Compound  Case  Functional  Remark  Segregation energy from substitutional solution in bulk tungsten (negative when the solute is bound) [eV]
Si at the Σ5 (001) twist grain boundary in bcc W  substituting for W 1.1 Å from the boundary plane, one solute atom per 1.00 nm²  DFT (r2SCAN)  this method missed its lab check  -1.16